DFT results

When an interstitial nitrogen atom in alpha-Al₂O₃ (charge +2, spin 1/2, about C1 symmetry, nucleus: Al with 6 O at 1.84 to 2.03 Å, 2.6 Å from the atom with the most spin) is calculated with PBEsol on HSE06 geometries (remark: a lower, rearranged state exists), the quadrupole coupling eQVzz/h of ²⁷Al is 4.69 MHz and the net spin on the atom (in its Voronoi cell) is 0.007 electrons.
We ran PBEsol on HSE06 geometries on a vacancy of Al next to interstitial H in wurtzite AlN (space group P63mc) (charge +1, spin 3/2, about Cs symmetry, nucleus: Al with 4 N at 1.87 to 1.89 Å, 1.89 Å from the atom with the most spin, mean of 2 alike) (remark: a state with opposed spins is lower; the ground state is unsure) and found that its quadrupole coupling eQVzz/h of ²⁷Al is 3.99 MHz and its net spin on the atom (in its Voronoi cell) is 0.002 electrons.